DFT results

ordered Ge0.5Si0.5O2(010) surface (Cmmm, No. 65), 9.2 Å film / DFT (PBE) / E_surf 1.04 J/m²
rock-salt InP (Fm-3m), (110) surface, 3.9 Å film / rev-vdW-DF2 (remark: doubtful: it includes the strain energy of another functional's geometry) / E_surf 0.65 J/m² [measured: InP (F-43m): surface energy = 0.86 J/m² ((110) face, fracture surface energy)]